First-principles data

## transition state for gas-phase abstraction from AlH(CH₃)₂ by atomic chlorine to give AlH(CH₂)(CH₃) and HCl, doublet pathway
ωB97X-D3(BJ) results
length of the breaking C–H bond: 1.83 Å
Mayer bond order of the breaking C–H bond: 0.17
forming Cl–H bond length: 1.35 Å
Mayer bond order of the forming Cl-H bond: 0.78